We ran HSE06 on Sc₂Te₂Se in Cc, #9 and found that its energy of mixing from Sc2Se3 and Sc2Te3 in the R-3c structure is 27.37 meV/atom.

When Sc₄TeSe₅ in C2, #5 is calculated with HSE06, the energy of mixing from Sc2Se3 and Sc2Te3 in the R-3c structure is 15.88 meV/atom.